Calculated properties

We ran r²SCAN+rVV10 on aniline adsorbed on Si(111), with one F on each top Si atom (coverage 0.87 per nm², intact) (remark: the gap nearly closes, so it's sensitive to the cell and method; an idealized termination) and found that its minimum non-bonding separation of adsorbate N from surface F is 2.83 Å.
We ran RPBE on r²SCAN geometries on Zr diffusing by the vacancy mechanism in NbSi2 (No. 180) (on Nb's site, paired with a vacancy of Nb) (remark: the same calculation in r2SCAN missed its lab check; an upper bound) and found that its activation energy of diffusion at a fixed vacancy concentration is 4.53 eV.
We ran PBEsol on perovskite BaTiO3 with 2 Bi for Ba and 2 Sc for Ti in 8 formula units (one quasi-random cell, stress-free, space group Cm, pseudocubic axes a ≤ b ≤ c, single domain at 0 K and fixed strain) (remark: the same calculation in r2SCAN+rVV10 missed its lab check; the field probably drives it into or near another form; the cell is polar, so this may be a frozen ferroelectric's response) and found that its ΔD/(ε_0 ΔE) along b between E = ±1 MV/cm is 107, its induced dipole moment per unit volume along b at 1 MV/cm (dielectrically stiffer sense) is 5.39 μC/cm², its energy-storage density W at E = 1 MV/cm (E ∥ b, stiffer polarity) is 2.60 J/cm³, its ΔP_b from 0 to 1 MV/cm (E ∥ b, softer sense) is 13.46 μC/cm² and its energy storage density at 1 MV/cm along b, in the softer direction is 6.43 J/cm³.
We ran PBEsol on the band of the O-H stretch of weakly hydrogen-bonded OH bonded to Si (2 modes per cell) at the reacting site before the step O-H* + O-HfBr3* → (O)2HfBr2* + HBr (earlier: HfBr4 binds at O-H and loses Br as HBr) on amorphous SiO2 with 4.1 OH/nm² (1.5 nm² cell) (remark: not checked against measurements; one small patch, and a learned potential made the glass) and found that its IR intensity per cell with the field normal to the surface is 350 km/mol.
We ran r²SCAN+rVV10 on tetragonal (P42/nmc) HfO2 with Y on 12.5% of the cation sites and compensating vacancies on 3.12% of the O sites (clamped to the polar phase's (001) plane at +2% biaxial strain, in its own lowest orientation, one quasi-random Hf28Y4O62 cell) (remark: the tetragonal cell is distorted, and is tetragonal only on average) and found that its unit-cell volume per cation site is 34.95 Å^3 and its average in-plane normal stress, (σ_1 + σ_2)/2, tension positive is 6.8 GPa.
We ran r²SCAN+rVV10 on a single Pd adatom at a close-packed step on the Cu(100) surface and found that its d_NN(Cu) at the step foot is 2.49 Å, its Bader atomic charge at the step foot is -0.29 e and its Hirshfeld local magnetic moment magnitude at the bottom of the step is 0.00 μB.
We ran HSE06 on the Al-Ga pair (Al(Ti)–Ga(Ti)) in rutile TiO2 (No. 136) (charge -1, spin 1/2, about C1 symmetry, nucleus: Ti with 6 O at 1.89 to 2.00 Å, 4.45 Å from the atom with the most spin) (remark: this charge is never the stable one) and found that its isotropic hyperfine parameter a for ⁴⁷Ti is -0.53 MHz, its dipolar hyperfine constant T for ⁴⁷Ti (A∥ = a_iso + 2T) is -0.16 MHz, its C_Q(⁴⁷Ti) is -20.3 MHz, its electric field gradient asymmetry parameter is 0.34 and its spin-up minus spin-down electron count in the atom's Voronoi cell is 0.001 electrons.
When an O atom (neighbours Ga at 1.91 Å (which has 4 O), Ga at 1.93 Å (5 O), In at 2.05 Å (5 O); 1.44 Å from the defect) at an O vacancy (charge +2; the missing O was bonded to 1 In and 2 Ga; nearest metals Ga at 1.7 Å, Ga at 2.0 Å, In at 2.5 Å, Ga at 3.0 Å and Ga at 3.0 Å) in non-crystalline In-Ga oxide of metal composition In:Ga = 1:2 is calculated with r2SCAN (remark: such values missed their lab check; a learned potential made the glass), the oxygen-17 quadrupolar coupling C_Q is 6.07 MHz and the quadrupolar asymmetry parameter η_Q is 0.61.
We ran ωB97M-V//r²SCAN+rVV10 on the ligand transfer F* + Sn(acac)2 → acac* + SnF(acac), which hands acac to a top Hf atom (originally bonded to 6 F) on amorphous HfF4 (1.39 nm² cell) (remark: not checked against measurements; one site of one small amorphous model) and found that its reaction energy ΔE = E(separated products) − E(separated reactants) is -1.15 eV.
When the step HfF4* + SiI3* → HfF3* + SiFI3* on the Si-terminated (210) facet of HfSi (axes b < c < a) is calculated with harmonic transition-state theory on RPBE//rev-vdW-DF2 (remark: an adsorbate has partly split; close to its periodic image, so may depend on the cell's size; a much lower path may exist; only an estimate, as no saddle converged; further bonds break past the saddle), the log10(k_f/s⁻¹) at 200 °C, per site at unit coverages is -12.6, the log10(k_f/s⁻¹) at 300 °C, per site at unit coverages is -8.2, the log10(k_f/s⁻¹) at 400 °C, per site at unit coverages is -5.1 and the log10 of the backward rate constant in site⁻¹ s⁻¹ at 300 °C and unit coverages is -3.0.
We ran DD-PBE0 on HSE06 geometries on the B-F pair (B(C)–F(i)) in 4H-SiC (4H polytype, charge -1, spin 1/2, on the quasi-cubic site of C, about Cs symmetry, nucleus: C with 4 Si at 1.87 to 1.89 Å, 3.02 Å from the atom with the most spin, mean of 2 alike) (remark: this charge is never the stable one) and found that its carbon-13 contact hyperfine coupling is 11.1 MHz, its ¹³C anisotropic hyperfine parameter b (A∥ = a + 2b) is 3.48 MHz and its spin-up minus spin-down electron count in the atom's Voronoi cell is 0.031 electrons.
When a bilayer of GaSe-type Ga2SSe (Se-Ga-Ga-S from the bottom) on HfS2 with its upper layer shifted 1/6 of the cell's long diagonal from AbC CaaC stacking (sites lettered from the bottom, anions in capitals, strained to a common lattice, AbC AbbA is at 1/3) is calculated with r²SCAN+rVV10 (remark: not checked against measurements), the energy relative to AbC AbbA stacking is 41.47 meV per unit cell, the d_int (distance between the layers' facing atomic planes) is 3.498 Å and the potential step ΔV (upper minus lower vacuum) is -135.8 mV.
We ran RPBE on r²SCAN geometries on interstitial Fe in Ti2AlC (P63/mmc) (remark: not checked against measurements) and found that its solution energy of Fe relative to bulk Fe is 1.26 eV.
We ran r²SCAN on r²SCAN+rVV10 geometries on a surface O atom (bonded to 2 Hf, and to C of the adsorbate; level with the adsorbate-free surface's top heavy atom) beside intact adsorbed dicobalt hexacarbonyl tert-butylacetylene on pristine monoclinic HfO2(-111) (coverage 0.76 per nm²) (remark: at best metastable, as a reacted form is lower) and found that its Bader atomic charge q(O) in the electronic ground state is -1.30 e and its Bader charge of O with the core hole (hole charge included) is -0.78 e.
When wurtzite Al0.75Sc0.25N alloyed with Si at 4.17% of the metal sites and C at 4.17% of the non-metal sites (stress-free, one quasi-random Al34Sc12Si2C2N46 cell) is calculated with HSE06 on r²SCAN+rVV10 geometries (remark: this method missed its lab check), the calculated band gap (counting any defect levels) is 4.15 eV.
We ran r²SCAN+rVV10 on the etch step (*N)2(*NH)SiBr + HF(g) + H2O(g) → (*N)2SiBrF···*NH2 + H2O(g) (HF adding across the Si-N back bond (to *NH), with H2O as the proton's relay) on β-Si3N4(0001) with 6.0 NH2 and 6.0 NH per nm² (1.50 nm² cell) (remark: a proton is already shared or passed in the adsorbed state) and found that its change in zero-point energy from the adsorbed reactant to the transition state is -0.15 eV and its change in zero-point energy on co-adsorption of the two molecules before they react is 0.21 eV.
When one I atom captured by the Ir monovacancy in IrSi (No. 62) (I next to 6 Si and 4 Ir, including the vacancy's formation, I taken from I2 gas, removed Ir referred to the pure element) is calculated with r2SCAN (remark: not checked against measurements), the solution energy E_sol excluding zero-point energy is 5.64 eV and the E_sol (with ZPE) is 5.66 eV.
We ran r²SCAN + T-matrix and Boltzmann transport on P incorporated on the Ga sublattice in ZnInGaO4 (No. 160) (ordered model, charge +2, no free-carrier scattering, 1e20 defects/cm³) (remark: this method missed its lab check on dopants that give free carriers; the defect's scattering is probably a little low; the real, disordered material conducts heat much less well) and found that its mode-averaged phonon-defect scattering rate at 0.5 THz with only the interatomic force constants (IFCs) perturbed is 0.014 ns⁻¹.
When an O vacancy with added H near the HfSiO4/Si(001) interface (0.4 Å into the amorphous HfSiO4 from interface 1, the upper (001) face of Si against HfSiO4) is calculated with HISS (remark: one site in one model; not checked against measurements), the passivation energy relative to H2 molecules (negative if exothermic) with the Fermi level at Si midgap is -0.46 eV.
We ran r²SCAN+rVV10 on a parallel bilayer of CdI2-type ZnCl2 on GaS in AbbA CaB stacking (sites lettered from the bottom, anions in capitals, strained to a common lattice) (remark: not checked against measurements; rough, as the fitted sliding curve is poor) and found that its rigid-layer shear mode frequency is 16.3 1/cm.
When breakup of surface-bound I2 into 2 adsorbed I on Ni2Al3(10-11) terminated by Al is calculated with RPBE//rev-vdW-DF2 (remark: no saddle, as the path falls straight to the products; a reactant or product has no intact minimum), the E_max(proposed path) − E(gas-phase reactant) is -1.29 eV.
We ran LC-ωPBE-D3(BJ)/SMD//B3LYP-D4 on the SiH2-Si + HF reaction in water (Si–Si cleavage, (100)-like edge of the H-capped Si10 cage) (3 further explicit waters, etchant at 1 mol/L, associative path) (remark: this method missed its lab check; in ωB97M-V/SMD it lies below a neighboring minimum, so is no barrier from that side) and found that its Gibbs free energy of the first transition state (Si-F bond formation and 2 H transfers) relative to the separated reactants at 25 °C is 79.6 kJ/mol and its ΔG‡ for H transfer via TS3 measured from the separated reactants at 25 °C is 106.4 kJ/mol.
We ran LAK on r²SCAN geometries on an H atom (neighbours Ga at 1.66 Å (which has 3 O), Zn at 1.76 Å (3 O); nearest O at 2.64 and 2.77 Å) at an O vacancy holding one H (charge +1; as H on metal; the missing O was bonded to 1 Ga and 2 Zn; nearest metals Ga at 1.7 Å, Zn at 1.9 Å, Zn at 3.3 Å, Zn at 3.3 Å and Ga at 3.3 Å) in non-crystalline Ga-Zn oxide of metal composition Ga:Zn = 1:2 (remark: such values missed their lab check, which had only other elements; a learned potential made the glass) and found that its NQCC C_Q for ²H is 0.083 MHz and its quadrupolar asymmetry parameter η_Q is 0.11.
We ran r²SCAN-D4/SMD//B3LYP-D4 on the aqueous cleavage of the Si-O bond of Si(CH3)(OH)2-OSiH3 (a cluster model of a low-k organosilicate) by H3PO4 with H3O⁺ (3 further explicit waters, etchant at 1 mol/L, its parts already together, associative path) (remark: this method missed its lab check) and found that its G(reactant complex) − G(separated reactants) at 25 °C is 17.0 kJ/mol, its free energy of TS1 (Si–O formation with H transfer) relative to the isolated reactants at 25 °C is 75.8 kJ/mol, its ΔG of the adduct intermediate with respect to the separate reactants at 25 °C is 70.9 kJ/mol, its free energy of the second transition state (Si–O bond breaking and hydrogen transfer) with respect to the isolated reactants at 25 °C is 76.6 kJ/mol and its Gibbs energy ΔG of the post-reactive complex relative to the reactants at infinite separation (25 °C) is 33.3 kJ/mol.